Computed values

Task: estimate the r2SCAN+rVV10 result for the ligand transfer F* + ZrCl4 → Cl* + ZrFCl3, which hands Cl to a top Si atom (originally bonded to 3 O and 1 F) on α-cristobalite SiO2(101) with 4.9 F per nm² (1.63 nm² cell).
Answer: length of the newly formed Cl-Si bond in the product 2.01 Å